Simulation summary

According to r2SCAN, V_O with 2 added F near the a-ZrO2/a-Al2O3 interface (0.1 Å into the amorphous Al2O3 from interface 1) (remark: one site in one model; the defect moves or rebonds away from this site; a lower structure may be missing; a nearby site is lower; a lower state of another sort isn't counted; includes a wider rearrangement of the stack; its depth differs with its charge; not checked against measurements) has an energy released on binding 2 free F atoms at constant charge +2 of 4.63 eV.

According to HISS, an O vacancy with added 2 F near the interface of amorphous SiO2 on amorphous InGaZnO4 (model 2) (5.7 Å into the amorphous SiO2 from interface 2) (remark: one site in one model; a lower state of another sort isn't counted; not checked against measurements) has a binding energy of 2 F relative to free atoms (positive = bound), with the Fermi level at the valence band maximum of amorphous InGaZnO4 of 5.87 eV and a −ΔE for the capture of 2 free F atoms, E_F at midgap of a-InGaZnO4 of 9.42 eV.